DFT results

| compound | space group | system | experiment | functional | energy of formation [eV/atom] |
|---|---|---|---|---|---|
| Mg4Al3Cr4SbS16 | P2/m, #10 | - | - | HSE06 | -1.2 |
| ScRuAl | P4/nmm, #129 | - | - | r²SCAN | -0.6 |
| K2Ca2IrO6 | C2/m, #12 | - | - | r²SCAN | -2.0 |
| TaNi3 | Pmmn | - | - | r²SCAN | -0.3 |
| α-rubidium azide | - | - | formation enthalpy -0.29 kJ/mol, or -0.000751 eV/atom | r²SCAN | -0.2 |
| HfMoSb4 | Cm | - | - | HSE06 | -0.3 |
| Bi2AlS4Br | C2/m, #12 | - | - | r2SCAN+D4 | -0.8 |
| ordered NiGe0.125Si0.875 | P-1, #2 | - | - | r²SCAN | -0.4 |
| Zr8BN7 | Fm-3m, #225 | - | - | r²SCAN | -1.8 |
| Sr24Nb15O60(AsO4) | R3m | - | - | r²SCAN | -3.1 |
| Pt2Cd | Fd-3m, #227 | - | - | r2SCAN+rVV10 | -0.2 |
| Sr2YRuO6 | P21/c | - | - | r²SCAN | -2.7 |
| Co4Al3Ge | Im-3m, #229 | - | - | r²SCAN | -0.4 |
| hexagonal Mg2Ni | - | - | formation enthalpy -12.4 kcal/mol (hexagonal, 298 K) | r²SCAN | -0.1 |
| Bi5PS6 | C2/m, #12 | - | - | r²SCAN | -0.3 |
| Ca3MoO6 | R-3, #148 | - | - | r2SCAN+rVV10 | -3.0 |
| TiVC | I-42d | - | - | PBEsol | -0.6 |
| CdZn3S4 | P-43m | - | - | HSE06 | -0.9 |
| K2AgVS4 | Fddd, #70 | - | - | r²SCAN | -1.1 |
| Tb2Ta2C3 | C2/m, #12 | - | - | r²SCAN | -0.6 |
| ZrSnSe4 | P2/m | - | - | r2SCAN+rVV10 | -0.9 |
| Mg17GaAl11 | Cm, #8 | - | - | r²SCAN | 0.0 |
| Sr8Bi5Br | I-4, #82 | - | - | r2SCAN+rVV10 | -1.3 |
| Zr36AuGe17N18 | P-6m2, #187 | - | - | r²SCAN | -1.3 |
| Hf3Zr2Ge3 | P6_3/mcm, #193 | - | - | r²SCAN | -0.8 |
| KSbTe2 | R-3m, #166 | - | - | r2SCANh | -0.6 |
| Sc3C | R-3m | - | - | r²SCAN | -0.4 |
| EuErTe2 | R-3m, #166 | - | - | r2SCAN+rVV10 | -1.7 |
| spinel cadmium manganite | - | - | - | r²SCAN | -1.9 |
| Ca3SnV4(PO4)8 | Cm, #8 | - | - | HSE06 | -2.5 |
| TbAs3S6 | P2_1/m, #11 | - | - | r2SCAN+rVV10 | -0.7 |
| LaMn2Si2 | I4/mmm, #139 | nonmagnetic calculation | - | r²SCAN | -0.3 |